Crystal	Symmetry	Case	Theory	Result
Ge5Rh9Y4(10-14) slab	R-3m	top layer a half layer of Y, then Y and RhGe	DFT-r2SCAN	electron work function 3.85 eV
double perovskite Ba2MnMoO6	Fm-3m	(111) surface, ending in half a plane of Mn over BaO3, from the bulk band edges	DFT-HSE06	electron affinity 1.63 eV
GdIn3(110) slab	Pm-3m	top layer a half layer of In, then GdIn	DFT-r2SCAN	sphere-integrated magnetic moment of the topmost gadolinium atoms 7.21 Bohr magnetons
BaFGaO4Sr2	I4/mcm	point defect N_O	r²SCAN with HSE06 band edges	unpaired-spin count for q = +3 2; unpaired-spin count for q = +2 1; unpaired-spin count for q = +1 0.00; unpaired-spin count for q = 0 1; unpaired-spin count for q = -1 0.00
Au5O2Rb7(101) slab	Immm	top layer a half layer of Rb, then Au, from the bulk band edges	DFT-HSE06	ionization potential 3.09 eV
CuInSSe(11-1) slab	Cc	top layer Cu, then Se and, on the other side, top layer Se, then In	DFT-r2SCAN	average surface energy 0.46 J m⁻²; azimuthally averaged mean surface stress (tensile > 0) 0.2 N/m
α-Al2O3	-	Ca_Al–Ca_Al complex	DFT-HSE06	acceptor ionization energy (−1/0) 1.50 eV; E_c − ε(−1/0) 6.61 eV; ε(−2/−1) − E_v 1.84 eV; E_c − ε(−2/−1) 6.27 eV
ZrTiInN	P-3m1	(10-11) surface, ending in half a plane of N over In	DFT-r2SCAN	electron work function 3.89 eV
F4MgSr	Cmc2_1	point defect Al_Mg, under the most favorable growth conditions for the defect	r²SCAN with HSE06 band edges	E_form at the VBM (q = +1) -6.75 eV; E_form at the VBM (q = -1) 10.21 eV
SiO2	Cc	N on O's site, site 4a at 0.44 0.44 0.02	r²SCAN with HSE06 band edges	ε(0/+1) − E_v 1.27 eV; donor ionization energy (0/+1) 6.22 eV; acceptor ionization energy (−1/0) 3.79 eV; E_c − ε(−1/0) 3.71 eV
Se7TeZn8	F-43m	point defect Al_Zn, lattice site 16e (0.13, 0.13, 0.13), growth environment where the defect forms most readily	r²SCAN with HSE06 band edges	formation energy with the Fermi level at midgap -0.26 eV
Na2Ta4O11	R-3c	C on O's site, site 18e at 0.75 0 0.25	r²SCAN with HSE06 band edges	zero-phonon transition energy for electron capture by the q = +3 defect 2.54 eV; Franck–Condon relaxation energy on electron trapping by the +3 charge state 1.74 eV